the gas-phase silylation SnCl2 + Si2H6 → Sn(SiH3)Cl + SiH3Cl
functional: CCSD(T)//ωB97X-D3(BJ)
remark: not checked against measurements; its basis overbinds saddles with such heavy atoms, so the barrier is probably too low
enthalpy of activation at 298 K (singlet pathway, from separated reactants): 119.8 kJ/mol

Langmuir–Hinshelwood step cyclo[C(C(C)(CH3))CCHC(CH3)(O)CHCH](a) + O(a) → cyclo[C(C(C)(CH2))CCHC(CH3)(O)CHCH](a) + OH(a) over Ru(10-11)
functional: optB88-vdW//rev-vdW-DF2
remark: not checked against measurements
surface reaction energy ΔE, each adsorbate in its own cell: 0.48 eV

amorphous SiO2 with 4.1 OH per nm², etch step (*O)3SiF + HF(g) → (*O)2SiF2 + *OH (HF breaking the Si-O back bond, with a neighbouring group of the surface as the proton's relay), at a site where one Si atom starts bonded to F at 1.58, O at 1.60, O at 1.61, O at 1.63 Å, 1.45 nm² cell
functional: transition-state theory on RPBE//r2SCAN+rVV10
remark: r2SCAN+rVV10 missed its lab check on barriers; one patch of a glass that a learned potential made; one site of one small amorphous model; the reference surface relaxed to a lower form; the surface is metastable, as it has a lower form
log10 of the reaction rate per free site (s⁻¹) from the gas at 1 Torr and 25 °C: -11.0
log10 of the reaction rate per free site (s⁻¹) from the gas at 1 Torr and 250 °C: -5.5
log10 of the reaction rate per free site (s⁻¹) from the gas at 1 Torr and 600 °C: -2.5
log10 k (k in s⁻¹) at 25 °C, starting from the adsorbed state: -2.9

free pair of neutral boron and sodium atoms, lowest-energy state found, separate α and β spatial orbitals
functional: scalar-relativistic r2SCAN
twice the total spin projection (2S_z) at 1.2 Å: 2
twice the total spin projection (2S_z) at 1.3 Å: 2
twice the total spin projection (2S_z) at 1.4 Å: 2
twice the total spin projection (2S_z) at 1.5 Å: 2
twice the total spin projection (2S_z) at 1.6 Å: 2
twice the total spin projection (2S_z) at 1.8 Å: 2

gas-phase dissociative ionization e⁻ + GaCl2(OPh) → GaCl2 + OPh⁺ + 2 e⁻
functional: PBE0-D3(BJ)//ωB97X-D3(BJ)
remark: not checked against measurements
thermochemical threshold at 0 K: 11.46 eV

S/NiAl(110) with 1.1 S atoms nm⁻² adsorbed on the originally clean surface, removal of one surface atom as Ni(g), simulation cell with a 0.92 nm² cross-section parallel to the surface
functional: RPBE//r2SCAN+rVV10
remark: not checked against measurements; an upper bound
minimum removal energy over the sites sampled, any ligands coming from the surface: 4.98 eV

gaseous Se(NH2), name: amidoselenium
functional: ωB97X-D3(BJ)
interatomic distance d(Se-N): 1.775 Å

surface reaction Mo(NH2)Cl(ads) → Mo(HCl)(NH)(ads) on Mo/N-terminated β-Mo2N(001)
functional: r2SCAN+rVV10//rev-vdW-DF2
remark: the same calculation in rev-vdW-DF2 missed its lab check; the program warned about an electronic state
forward activation barrier from the adsorbed reactant: 2.78 eV

bare Si(100), with buckled dimers (p(2×2)), N atom (in C6H18N3Sn; bonded to 2 C and Sn, and to Si of the surface; one of 2 alike) of reacted Sn(NMe2)4 (split into C6H18N3Sn (on Si) and C2H6N (on Si)), coverage 0.85 per nm²
functional: HSE06 ΔSCF on r2SCAN+rVV10 geometries
remark: its lab check passed, but had no case like this; other products may be lower
EB(N 1s) (adsorbate-free surface E_vac = 0, calibrated to one experimental line): 404.35 eV

alpha-Al2O3 [#167], C_{O} center, charge-state-specific ground-state geometry
functional: DFT-HSE06
remark: the supercell may bias an open shell's anisotropy; not checked against measurements
change in defect formation energy at -1.5% volumetric strain under hydrostatic deformation, charge state 0: 131 meV
change in defect formation energy at +1.5% volumetric strain under hydrostatic deformation, charge state 0: -129 meV
change in defect formation energy at -2% biaxial strain in the (001) plane for charge state 0: 158 meV
change in defect formation energy at +2% biaxial strain in the (001) plane for charge state 0: -186 meV
formation enthalpy change of the defect in charge state 0 with uniaxial loading along [100] to -1% strain, preferred orientation: 4 meV
formation enthalpy change of the defect in charge state 0 with uniaxial loading along [100] to +1% strain, preferred orientation: -44 meV

non-crystalline In–Ga–Zn oxide with [In]:[Ga]:[Zn] = 2:1:3, Ga atom (bonded to 4 O; 3.66 Å from the defect) at an O vacancy holding two H (charge +2; as one H on metal and a hydroxyl; the missing O was bonded to 1 In and 3 Zn; nearest metals Zn at 1.7 Å, Zn at 2.2 Å, Zn at 2.2 Å, In at 2.5 Å and Zn at 3.0 Å)
functional: DFT-r2SCAN
remark: not checked against measurements; a learned potential made the glass; without the cell's charged background, about 0.2 eV higher per unit of positive charge; with the core hole its sign may differ
initial-state Ga 1s core-level binding energy shift relative to the Ga average in the defect-free film: 0.24 eV
ΔEB(Ga 1s, initial state) with respect to the same site in the defect-free cell: 0.04 eV

amorphous In-Zn-O with In:Zn = 1:3, O atom (bonded to 2 In and 2 Zn; 2.56 Å from the defect) at an O vacancy (charge +2; the missing O was bonded to 1 In and 3 Zn; nearest metals Zn at 1.9 Å, In at 2.6 Å, Zn at 2.7 Å, Zn at 2.7 Å and Zn at 3.1 Å)
functional: HSE06 on r2SCAN geometries
remark: such values missed their lab check; a learned potential made the glass; the sign means little, as η is near 1
NQCC C_Q for ¹⁷O: -2.62 MHz

AlOs [#221], Vac_{Os} center
functional: PBEsol + dilute-defect thermodynamics with r2SCAN vibrations
remark: the same calculation in r2SCAN missed its lab check on diffusion in compounds; uses lower magnetic states in which it wasn't relaxed
log₁₀ of the thermal-equilibrium defect concentration per lattice site at 400 °C at exact stoichiometry: -10.6
log10 of the equilibrium defect concentration per lattice site at 400 °C with 0.2 at.% excess Al: -8.4
log10 of the equilibrium defect concentration per lattice site at 400 °C with 0.2 at.% excess Os: -12.9

wet-chemical scission of the organosilicate low-k model compound Si(OSiH3)2(CH3)–OSiH3 at its Si–O bond by HF2⁻ plus NH4⁺ in aqueous medium, reactants plus 3 explicit H2O, preformed etchant complex conc. 1 M, associative mechanism
functional: PBE0-D3(BJ)/SMD//B3LYP-D4
remark: this method missed its lab check
ΔG‡(25 °C, largest rise from reactants or any earlier minimum): 71.5 kJ/mol
common logarithm of the transition-state theory (TST) rate per bond per second with 1 molar pre-associated etchant at 25 °C: 0.3

non-crystalline In–Ga–Zn oxide with [In]:[Ga]:[Zn] = 1:1:2, O atom (bonded to 1 Ga and 2 Zn; 3.46 Å from the defect) at interstitial H (charge +1; as a hydroxyl; nearest metals Zn at 2.3 Å, Ga at 2.4 Å, Ga at 2.7 Å, Zn at 2.9 Å and Zn at 3.1 Å)
functional: LAK on r2SCAN geometries
remark: such values missed their lab check; a learned potential made the glass; includes a lasting rearrangement of the glass; the sign means little, as η is near 1
NQCC C_Q for ¹⁷O: -2.93 MHz

reaction Ir(NH2)2(g) + e⁻ → Ir(NH2)(g) + NH2⁻(g)
functional: B2GP-PLYP-D3(BJ)//ωB97X-D3(BJ)
remark: not checked against measurements
thermochemical threshold at 0 K: 3.03 eV

SiH3Cl(a) → SiH3(a) + Cl(a) on Si-terminated C54-TiSi2(111) with 8.8 atoms/nm² of predeposited Si, 1.36 nm² of surface per periodic cell
functional: r2SCAN+rVV10//rev-vdW-DF2
remark: the same calculation in rev-vdW-DF2 missed its lab check on clean surfaces' barriers; the clean surface's value is doubtful
ΔETS relative to the clean surface (gas-phase reference for both): 0.37 eV

the gas-phase dissociation [InCl3]2 → InCl3 + InCl3
functional: B2GP-PLYP-D3(BJ)//ωB97X-D3(BJ)
remark: not checked against measurements
energy required to break the bond at T = 0 K: 1.43 eV

hydroxylated monoclinic HfO2(-111) surface (2.3 terminal OH/nm², 2.3 bridging OH/nm²), adsorbed product of the step O-H* + MoOCl4 → O-MoOCl3* + HCl, coverage 0.76 × 10¹⁴ cm⁻²
functional: r2SCAN on r2SCAN+rVV10 geometries
remark: the product may have lower forms
adsorbate-induced vacuum level shift relative to the adsorbate-free surface: 0.67 eV

CW2 [#162], Al_{C} center, energetically preferred site among the inequivalent ones
functional: DFT-r2SCAN
QTAIM atomic charge q(Al): 1.82 e
magnetic moment on the Al atom: 0.0 μ_B
trace of the relaxation volume tensor: 11.6 Å3
closest Al-W contact: 2.33 Å

Nb [#229], Ru_{Nb} center
functional: r2SCAN + defect scattering theory
residual resistivity per atomic percent in the dilute limit: 1.50 μΩ cm per at.%

hydroxylated m-ZrO2(-111) with 4.5 bridging OH/nm², reaction O-H* + MoO2Cl2 → O-MoO2Cl* + HCl at a full inhibitor layer of (dimethylamino)trimethylsilane (bound by SiMe3(NMe2) + H* → SiC3H9* + C2H7N; 3.0 per nm²), cell footprint 1.33 nm²
functional: r2SCAN+rVV10
remark: not checked against measurements; from a constrained structure, not a true saddle; the top may be a constrained point on the way into the layer
ΔE‡ relative to the separated reactants: 0.83 eV
increase in TS energy caused by the inhibitor, relative to the uninhibited surface, each at its best site: 3.00 eV

HfO2:Al (Pca2₁, 6.25% cation-site substitution, 1.56% of O sites vacant for charge balance), (111) film, -2% biaxial strain, Hf30Al2O63 SQS cell, homogeneous polarization switching via Pbcm with O crossing the cation planes
functional: r2SCAN+rVV10
remark: not checked against measurements; the polar phase is strongly distorted
polarization reversal barrier: 137.7 meV per formula unit
relative energy of the reversed state (initial state = 0, dopants not redistributed): 11.5 meV per formula unit
half the switched polarization along c: 76.7 μC cm⁻²
out-of-plane Ps: 46.3 μC cm⁻²

gas-phase ion-pair formation e⁻ + Al(tBu)3 → Al(tBu)2⁻ + tBu⁺ + e⁻
functional: B2GP-PLYP-D3(BJ)//ωB97X-D3(BJ)
remark: not checked against measurements
thermochemical threshold at 0 K: 8.47 eV